Calculated properties

Crystal  Symmetry  System  Method  Result
Sr2IrInO6  C2/m  +0.75% biaxial strain in the (001) plane  HSE06 hybrid DFT  net magnetization 0.20 μB/atom
NbTe  P63/mmc  +1% biaxial strain in the (11-20) plane  r2SCAN meta-GGA  electronic density of states near the Fermi level (within about 0.2 eV) 0.463 states/eV per atom; average Fermi velocity 3.915 10⁵ m/s; strain energy Es 2.641 meV atom⁻¹; half-trace of the in-plane stress tensor (compression negative) 1.838 GPa